bixbyite In2O3 in Ia-3, N on O's site next to Sn on In's site, charge +1, spin 1/2, on the In site with 6 O at a mean 2.18 Å, about C1 symmetry, nucleus: In with 5 O at 2.09 to 2.24 Å and 1 N at 2.51 Å, 2.51 Å from the atom with the most spin | DD-PBE0 on HSE06 geometries (remark: the isotropic part lacks core polarization) | isotropic ¹¹⁵In hyperfine coupling a -208 MHz | axial ¹¹⁵In hyperfine coupling b (A∥ = a + 2b) 12.8 MHz